Calculated properties

At the r²SCAN level, cubic CoPdSi in #216 (at the lattice parameters of IrPdSi) shows a density of states within about 0.2 eV of the Fermi level of 0.558 states/eV per atom, a mean Fermi velocity of 4.896 10⁵ m/s, a spin polarisation near the Fermi level of -58.00 %, a largest spin moment on one atom of 0.572 μB, a Drude plasma energy (mean over directions) of 5.340 eV and a resistivity times mean free path, ρλ (mean over directions) of 10.32 10⁻¹⁶ Ω m².
According to PBEsol, SnGe4C in P3m1 has a density of states within about 0.2 eV of the Fermi level of 0.210 states/eV per atom, a shear modulus (Hill average) of 35.08 GPa, a Young's modulus (Hill average) of 90.07 GPa, an elastic constant C11 of 109.6 GPa, an elastic constant C12 of 48.72 GPa and an elastic constant C13 of 38.92 GPa.
According to PBEsol, orthorhombic Ti4TaV3Mn2 in #38 (+3% uniaxial strain parallel to [100]) has a density of states within about 0.2 eV of the Fermi level of 1.499 states/eV per atom.
According to BLYP, cubic Ca3MgO in #221 has a density of states within about 0.2 eV of the Fermi level of 0.622 states/eV per atom.
At the PBEsol level, orthorhombic ZrAuInSn in #47 shows a density of states within about 0.2 eV of the Fermi level of 0.401 states/eV per atom, a mean Fermi velocity of 6.045 10⁵ m/s, a shear modulus (Hill average) of 37.10 GPa, a Young's modulus (Hill average) of 100.0 GPa, a Drude plasma energy (mean over directions) of 5.156 eV and a resistivity times mean free path, ρλ (mean over directions) of 14.28 10⁻¹⁶ Ω m².
At the optB86b-vdW level, orthorhombic BaNi3O4 in #65 shows a density of states within about 0.2 eV of the Fermi level of 0.559 states/eV per atom, a spin polarisation near the Fermi level of -62.67 % and a largest spin moment on one atom of 0.953 μB.
According to LDA, trigonal Ga3AlP2Sb2 in #156 has a density of states within about 0.2 eV of the Fermi level of 0.079 states/eV per atom.
According to LDA, hexagonal WPtCu in #187 has a density of states within about 0.2 eV of the Fermi level of 0.410 states/eV per atom and a mean Fermi velocity of 5.565 10⁵ m/s.